[r²SCAN on r²SCAN+rVV10 geometries] F-terminated m-HfO2(-111) (18.3 F nm⁻²), intact adsorbed SiF4, coverage 0.76 per nm² (remark: the surface is metastable, as it has a lower form): vacuum level (VL) shift due to the adsorbate, referenced to the adsorbate-free surface = -0.22 eV